First-principles data

AlN, C–Y defect pair (CN–YAl), charge +3 by r2SCAN (remark: such values missed their lab check; an unsure alignment) -> nitrogen 1s initial-state core-level shift (CLS) in binding energy with respect to the pristine crystal, for the one atom with the lower value among 2 inequivalent types 3.4 Å from the center of the defect 1.20 eV, initial-state N 1s core-level shift (CLS, binding-energy scale) from pristine bulk for one atom in the shell 3.4 Å from the defect center, higher in value of the shell's 2 site classes 1.80 eV, defect-induced change in the 1s binding energy of one nitrogen atom 3.5 Å from the center of the defect (initial-state model, relative to the perfect crystal) 1.13 eV, defect-induced change in the 1s binding energy of one nitrogen atom 4.7 Å from the center of the defect (initial-state model, relative to the perfect crystal) 2.16 eV